Crystal  Space group  System  Functional  Remark  Result  experiment
G-type La2Si2O7  -  temperature: 300  Boltzmann equation in r2SCAN  -  average lattice thermal conductivity at 300 K (r2SCAN) 1.46 W/(m K); lowest principal lattice thermal conductivity at 300 K from the phonon Boltzmann equation with r2SCAN force constants 1.31 W/(m K); κ_ph anisotropy ratio (max/min, 300 K, r2SCAN-BTE) 1.23; average frequency-normalised phonon linewidth at 300 K (Boltzmann transport, r2SCAN) 3.10 %; relative coherence contribution to the lattice thermal conductivity at 300 K (BTE, r2SCAN) 31.97 %  -
rhombohedral LaSn6Ru3IrTe6  R-3, #148  temperature: 300  Boltzmann equation in r2SCAN  -  average lattice thermal conductivity at 300 K (r2SCAN) 0.64 W/(m K); lowest principal lattice thermal conductivity at 300 K from the phonon Boltzmann equation with r2SCAN force constants 0.62 W/(m K); κ_ph anisotropy ratio (max/min, 300 K, r2SCAN-BTE) 1.08; average frequency-normalised phonon linewidth at 300 K (Boltzmann transport, r2SCAN) 3.91 %; relative coherence contribution to the lattice thermal conductivity at 300 K (BTE, r2SCAN) 43.38 %  -
rutile-type ZnF2  -  temperature: 300  Boltzmann equation in r2SCAN  -  average lattice thermal conductivity at 300 K (r2SCAN) 7.7 W/(m K); lowest principal lattice thermal conductivity at 300 K from the phonon Boltzmann equation with r2SCAN force constants 6.96 W/(m K); κ_ph anisotropy ratio (max/min, 300 K, r2SCAN-BTE) 1.32; average frequency-normalised phonon linewidth at 300 K (Boltzmann transport, r2SCAN) 3.20 %; relative coherence contribution to the lattice thermal conductivity at 300 K (BTE, r2SCAN) 5.00 %  -
Li2BeGeS4  I-4  temperature: 300  Boltzmann equation in r2SCAN  -  average lattice thermal conductivity at 300 K (r2SCAN) 14.6 W/(m K); lowest principal lattice thermal conductivity at 300 K from the phonon Boltzmann equation with r2SCAN force constants 13.43 W/(m K); κ_ph anisotropy ratio (max/min, 300 K, r2SCAN-BTE) 1.27; average frequency-normalised phonon linewidth at 300 K (Boltzmann transport, r2SCAN) 0.85 %; relative coherence contribution to the lattice thermal conductivity at 300 K (BTE, r2SCAN) 0.74 %  -
AcHO  R-3m  temperature: 300  Boltzmann equation in r2SCAN  -  average lattice thermal conductivity at 300 K (r2SCAN) 18.0 W/(m K); lowest principal lattice thermal conductivity at 300 K from the phonon Boltzmann equation with r2SCAN force constants 12.29 W/(m K); κ_ph anisotropy ratio (max/min, 300 K, r2SCAN-BTE) 1.70; average frequency-normalised phonon linewidth at 300 K (Boltzmann transport, r2SCAN) 1.64 %; relative coherence contribution to the lattice thermal conductivity at 300 K (BTE, r2SCAN) 0.60 %  -
T2-MgAl2C2  -  temperature: 300  Boltzmann equation in r2SCAN  -  average lattice thermal conductivity at 300 K (r2SCAN) 19.5 W/(m K); lowest principal lattice thermal conductivity at 300 K from the phonon Boltzmann equation with r2SCAN force constants 14.90 W/(m K); κ_ph anisotropy ratio (max/min, 300 K, r2SCAN-BTE) 1.47; average frequency-normalised phonon linewidth at 300 K (Boltzmann transport, r2SCAN) 1.44 %; relative coherence contribution to the lattice thermal conductivity at 300 K (BTE, r2SCAN) 2.16 %  -
rhombohedral MgAl2SiF12  R-3, #148  temperature: 300  Boltzmann equation in r2SCAN  -  average lattice thermal conductivity at 300 K (r2SCAN) 5.6 W/(m K); lowest principal lattice thermal conductivity at 300 K from the phonon Boltzmann equation with r2SCAN force constants 5.16 W/(m K); κ_ph anisotropy ratio (max/min, 300 K, r2SCAN-BTE) 1.27; average frequency-normalised phonon linewidth at 300 K (Boltzmann transport, r2SCAN) 2.02 %; relative coherence contribution to the lattice thermal conductivity at 300 K (BTE, r2SCAN) 11.11 %  -
tetragonal Zr2Nb3Co4CuSn5  I-4m2, #119  temperature: 300  Boltzmann equation in r2SCAN  -  average lattice thermal conductivity at 300 K (r2SCAN) 12.5 W/(m K); lowest principal lattice thermal conductivity at 300 K from the phonon Boltzmann equation with r2SCAN force constants 7.70 W/(m K); κ_ph anisotropy ratio (max/min, 300 K, r2SCAN-BTE) 1.94; average frequency-normalised phonon linewidth at 300 K (Boltzmann transport, r2SCAN) 0.60 %; relative coherence contribution to the lattice thermal conductivity at 300 K (BTE, r2SCAN) 2.31 %  -
TiAuIn  F-43m  temperature: 300  Boltzmann equation in r2SCAN  -  average lattice thermal conductivity at 300 K (r2SCAN) 13.15 W/(m K); lowest principal lattice thermal conductivity at 300 K from the phonon Boltzmann equation with r2SCAN force constants 13.15 W/(m K); κ_ph anisotropy ratio (max/min, 300 K, r2SCAN-BTE) 1.00; average frequency-normalised phonon linewidth at 300 K (Boltzmann transport, r2SCAN) 0.81 %; relative coherence contribution to the lattice thermal conductivity at 300 K (BTE, r2SCAN) 0.60 %  -
rhombohedral LaMoN3  R3c, #161  temperature: 300  Boltzmann equation in r2SCAN  -  average lattice thermal conductivity at 300 K (r2SCAN) 5.27 W/(m K); lowest principal lattice thermal conductivity at 300 K from the phonon Boltzmann equation with r2SCAN force constants 4.85 W/(m K); κ_ph anisotropy ratio (max/min, 300 K, r2SCAN-BTE) 1.13; mean phonon Γ/ω (r2SCAN, 300 K) 2.5 %; relative coherence contribution to the lattice thermal conductivity at 300 K (BTE, r2SCAN) 8.93 %  -
ZnBe4Te5  I-4  temperature: 300  Boltzmann equation in r2SCAN  -  average lattice thermal conductivity at 300 K (r2SCAN) 21.9 W/(m K); lowest principal lattice thermal conductivity at 300 K from the phonon Boltzmann equation with r2SCAN force constants 21.86 W/(m K); κ_ph anisotropy ratio (max/min, 300 K, r2SCAN-BTE) 1.01; average frequency-normalised phonon linewidth at 300 K (Boltzmann transport, r2SCAN) 0.50 %; relative coherence contribution to the lattice thermal conductivity at 300 K (BTE, r2SCAN) 0.39 %  -
tetragonal Sn2GeO6  P42/mnm, #136  temperature: 300  Boltzmann equation in r2SCAN  -  average lattice thermal conductivity at 300 K (r2SCAN) 28.6 W/(m K); lowest principal lattice thermal conductivity at 300 K from the phonon Boltzmann equation with r2SCAN force constants 26.92 W/(m K); κ_ph anisotropy ratio (max/min, 300 K, r2SCAN-BTE) 1.18; average frequency-normalised phonon linewidth at 300 K (Boltzmann transport, r2SCAN) 0.92 %; relative coherence contribution to the lattice thermal conductivity at 300 K (BTE, r2SCAN) 1.55 %  -
orthorhombic Cs2CuNbTe4  Pca21, #29  temperature: 300  Boltzmann equation in r2SCAN  -  average lattice thermal conductivity at 300 K (r2SCAN) 0.17 W/(m K); lowest principal lattice thermal conductivity at 300 K from the phonon Boltzmann equation with r2SCAN force constants 0.15 W/(m K); κ_ph anisotropy ratio (max/min, 300 K, r2SCAN-BTE) 1.23; average frequency-normalised phonon linewidth at 300 K (Boltzmann transport, r2SCAN) 6.07 %; relative coherence contribution to the lattice thermal conductivity at 300 K (BTE, r2SCAN) 49.32 %  -
trigonal LaGeSbO6  P312, #149  temperature: 300  Boltzmann equation in r2SCAN  -  average lattice thermal conductivity at 300 K (r2SCAN) 8.8 W/(m K); lowest principal lattice thermal conductivity at 300 K from the phonon Boltzmann equation with r2SCAN force constants 7.15 W/(m K); κ_ph anisotropy ratio (max/min, 300 K, r2SCAN-BTE) 1.35; average frequency-normalised phonon linewidth at 300 K (Boltzmann transport, r2SCAN) 1.17 %; relative coherence contribution to the lattice thermal conductivity at 300 K (BTE, r2SCAN) 2.71 %  -
LiAl3P2S2  P-4m2  temperature: 300  Boltzmann equation in r2SCAN  -  average lattice thermal conductivity at 300 K (r2SCAN) 40.1 W/(m K); lowest principal lattice thermal conductivity at 300 K from the phonon Boltzmann equation with r2SCAN force constants 16.82 W/(m K); κ_ph anisotropy ratio (max/min, 300 K, r2SCAN-BTE) 3.08; average frequency-normalised phonon linewidth at 300 K (Boltzmann transport, r2SCAN) 0.56 %; relative coherence contribution to the lattice thermal conductivity at 300 K (BTE, r2SCAN) 0.28 %  -
hexagonal VS  P63/mmc, #194  temperature: 300  Boltzmann equation in r2SCAN  without scattering by spins  average lattice thermal conductivity at 300 K (r2SCAN) 22.9 W/(m K); lowest principal lattice thermal conductivity at 300 K from the phonon Boltzmann equation with r2SCAN force constants 21.10 W/(m K); κ_ph anisotropy ratio (max/min, 300 K, r2SCAN-BTE) 1.26  -
ErTaO4  P2/c  temperature: 300  Boltzmann equation in r2SCAN  -  average lattice thermal conductivity at 300 K (r2SCAN) 6.5 W/(m K); lowest principal lattice thermal conductivity at 300 K from the phonon Boltzmann equation with r2SCAN force constants 4.45 W/(m K); κ_ph anisotropy ratio (max/min, 300 K, r2SCAN-BTE) 1.88; average frequency-normalised phonon linewidth at 300 K (Boltzmann transport, r2SCAN) 2.00 %; relative coherence contribution to the lattice thermal conductivity at 300 K (BTE, r2SCAN) 4.94 %  -
tetragonal MgBeSi2As4  I-4, #82  temperature: 300  Boltzmann equation in r2SCAN  -  average lattice thermal conductivity at 300 K (r2SCAN) 30.6 W/(m K); lowest principal lattice thermal conductivity at 300 K from the phonon Boltzmann equation with r2SCAN force constants 29.47 W/(m K); κ_ph anisotropy ratio (max/min, 300 K, r2SCAN-BTE) 1.06; average frequency-normalised phonon linewidth at 300 K (Boltzmann transport, r2SCAN) 0.41 %; relative coherence contribution to the lattice thermal conductivity at 300 K (BTE, r2SCAN) 0.24 %  -
monoclinic K2CuVSe2S2  C2/c, #15  temperature: 300  Boltzmann equation in r2SCAN  -  average lattice thermal conductivity at 300 K (r2SCAN) 0.58 W/(m K); lowest principal lattice thermal conductivity at 300 K from the phonon Boltzmann equation with r2SCAN force constants 0.34 W/(m K); κ_ph anisotropy ratio (max/min, 300 K, r2SCAN-BTE) 2.75; average frequency-normalised phonon linewidth at 300 K (Boltzmann transport, r2SCAN) 6.51 %; relative coherence contribution to the lattice thermal conductivity at 300 K (BTE, r2SCAN) 24.04 %  -
TlBiO3  R3c  temperature: 300  Boltzmann equation in r2SCAN  -  average lattice thermal conductivity at 300 K (r2SCAN) 2.8 W/(m K); lowest principal lattice thermal conductivity at 300 K from the phonon Boltzmann equation with r2SCAN force constants 2.68 W/(m K); κ_ph anisotropy ratio (max/min, 300 K, r2SCAN-BTE) 1.06; average frequency-normalised phonon linewidth at 300 K (Boltzmann transport, r2SCAN) 5.22 %; relative coherence contribution to the lattice thermal conductivity at 300 K (BTE, r2SCAN) 16.64 %  -
LuAlO3  Pnma  temperature: 300  Boltzmann equation in r2SCAN  -  average lattice thermal conductivity at 300 K (r2SCAN) 11.21 W/(m K); lowest principal lattice thermal conductivity at 300 K from the phonon Boltzmann equation with r2SCAN force constants 10.36 W/(m K); κ_ph anisotropy ratio (max/min, 300 K, r2SCAN-BTE) 1.13; mean phonon Γ/ω (r2SCAN, 300 K) 1.4 %; relative coherence contribution to the lattice thermal conductivity at 300 K (BTE, r2SCAN) 4.59 %  thermal conductivity = 11 W/(m K) (perovskite, single crystal, undoped, approximate literature average)
tetragonal Be2TeSe  I-42d, #122  temperature: 300  Boltzmann equation in r2SCAN  -  average lattice thermal conductivity at 300 K (r2SCAN) 42.4 W/(m K); lowest principal lattice thermal conductivity at 300 K from the phonon Boltzmann equation with r2SCAN force constants 41.80 W/(m K); κ_ph anisotropy ratio (max/min, 300 K, r2SCAN-BTE) 1.04; average frequency-normalised phonon linewidth at 300 K (Boltzmann transport, r2SCAN) 0.30 %; relative coherence contribution to the lattice thermal conductivity at 300 K (BTE, r2SCAN) 0.00 %  -
cubic AlSCl  P213, #198  temperature: 300  Boltzmann equation in r2SCAN  -  average lattice thermal conductivity at 300 K (r2SCAN) 0.54 W/(m K); lowest principal lattice thermal conductivity at 300 K from the phonon Boltzmann equation with r2SCAN force constants 0.54 W/(m K); κ_ph anisotropy ratio (max/min, 300 K, r2SCAN-BTE) 1.00; average frequency-normalised phonon linewidth at 300 K (Boltzmann transport, r2SCAN) 2.60 %; relative coherence contribution to the lattice thermal conductivity at 300 K (BTE, r2SCAN) 36.00 %  -
CsVN2  Fd-3m  temperature: 300  Boltzmann equation in r2SCAN  -  average lattice thermal conductivity at 300 K (r2SCAN) 8.5 W/(m K); lowest principal lattice thermal conductivity at 300 K from the phonon Boltzmann equation with r2SCAN force constants 8.47 W/(m K); κ_ph anisotropy ratio (max/min, 300 K, r2SCAN-BTE) 1.00; average frequency-normalised phonon linewidth at 300 K (Boltzmann transport, r2SCAN) 2.32 %; relative coherence contribution to the lattice thermal conductivity at 300 K (BTE, r2SCAN) 12.84 %  -